Calculated properties

kawazulite (Bi2Te2Se), uniaxial [1-100] strain of +1.5% by r²SCAN+D3(BJ)-ATM => volume 33.4 Å³/atom
Pt3Cu (Cmmm) by r²SCAN-L => volume 14.8 Å³/atom
Cs3F2Br (P-3m1) by rSCAN => calculated band gap 4.74 eV
Ag1 Cu3 (P-6m2) by r²SCAN+rVV10 => density of states within about 0.2 eV of the Fermi level 0.297 states/eV per atom, mean Fermi velocity 11.02 10⁵ m/s
Ba3SrTe2Br4 (Pm) by r²SCAN+D3(BJ) => hole mass (harmonic mean over directions) 0.942 m_e, highest zone-centre vibration of the computed cell 139.8 cm⁻¹, energy of mixing from Sr2TeBr2 and Ba2TeBr2 in the R-3m structure 3.813 meV/atom
Cl4 Ga1 Mo1 O1 (C2) by HSE06 => calculated band gap 1.41 eV
Al2 C1 La1 Mn2 (P4/mmm) by r2SCAN (remark: doubtful: the run may have ended in a false, metastable or unconverged electronic or spin state) => net moment 0.44 μB/atom
Al1 Zr2 (P-62m) by PET-MAD-S 1.6 (machine-learned potential) => energy of formation -0.21 eV/atom